| Compound | Symmetry | Case | Method | Remark | Result |
|---|---|---|---|---|---|
| Hf3PdNi2Al3 | P-62m | - | r²SCAN | - | volume 16 A^3/atom |
| Mn4Fe2GeSi | P-4m2 | neutral silicon antisite on the manganese site (site 3 of 3), supercell size: 32 atoms, reference: pure elements | optPBE-vdW | doubtful: it includes the strain energy of another functional's geometry | formation enthalpy 2.5 eV |
| Y3Sc5S8 | R-3m | substitutional bismuth impurity at the scandium site (site 1 of 3), 1/10 substitution | AM05 | - | DOS near EF (about ±0.4 eV) 0.453 states/eV per atom |
| Zr6VTe2 | P-62m | substitutional bromine impurity at the tellurium site, with 25% bromine | DFT-LDA | - | DOS near EF (about ±0.4 eV) 0.896 states/eV per atom |
| GaAl5As6 | P2 | neutral As vacancy (next to 3 Al and 1 Ga), 24-atom cell, from the pure elements | PET-MAD-S 1.6+D3(BJ) (machine-learned potential) | - | formation enthalpy 4.1 eV |
| FeSb4 | C222_1 | neutral interstitial iron, cell size N_atoms = 30 | DSH | - | calculated largest gap near EF 0.221 eV; calculated HOMO-LUMO gap 0.000 eV |
| CeRh2Ge2 | I4/mmm | (100) surface plane, 4.1 Å slab | GGA-PBEsol | - | average distance from each atom to its closest neighbor 2.524 angstrom; vertical distance between the film's topmost and bottommost nuclei 3.156 angstrom; shortest interatomic distance d_min 2.452 angstrom |
| Mn3P | I-4 | (110) surface plane, 12.4 Å slab | GGA-PBEsol | doubtful | net magnetic moment μ 0.2 μB per atom |
| Fe3Pt | P63/mmc | (10-10) surface, 11.2 Å film | HSE | - | calculated E_gap 0.0 eV |
| CaAu5Al | I-4m2 | - | PET-OMAD-S (machine-learned potential) | - | volume 18 A^3/atom |
| Rh14CuAl | P4/mmm | neutral aluminum antisite on the rhodium site (site 3 of 5), cell size N_atoms = 32 | HISS | - | DOS near EF (about ±0.4 eV) 0.635 states/eV per atom |
| NiIn2GeO6 | R3 | neutral germanium antisite on the nickel site, supercell size: 40 atoms, reference: pure elements | r²SCAN | - | formation enthalpy 1.8 eV |
| Ga2NAs | Pm | neutral arsenic antisite on the nitrogen site (site 2 of 3), cell size N_atoms = 24 | r²SCAN+D3(BJ) | - | DOS near EF (about ±0.4 eV) 0.067 states/eV per atom |
| RbGeF2Cl | P2_1/m | - | HISS | doubtful | hole eff. mass (directional harmonic avg.) 1.113 mₑ |
| Hf6Sn2Ge | P-62m | - | SevenNet-0 (machine-learned potential) | - | single-crystal elastic constant C44 29.83 GPa; Poisson's ratio from the Hill-averaged bulk and shear moduli 0.406; longitudinal acoustic velocity (polycrystalline average) 3.470 km s⁻¹; shear sound speed (polycrystalline) 1.381 km s⁻¹; Debye temperature (elastic) 167.7 K |
| LaYSc2O8 | Cm | - | r²SCAN | - | calculated density 4.971 g/cm^3; average distance from each atom to its closest neighbor 1.936 angstrom; a 13.15 angstrom; lattice constant b 3.696 angstrom; cell length c 6.666 angstrom; lattice angle β of the conventional cell 113.2 deg |